Computed values

PBEsol run on Y₆C₂NTe₃, (010) thin film, ~11 Å slab cut parallel to the {11-20} planes of the hexagonal parent structure finished: lattice parameter a = 6.522 Å, b = 7.214 Å, average nearest-neighbor distance = 2.523 Å, z_max − z_min of the atomic positions = 10.33 Å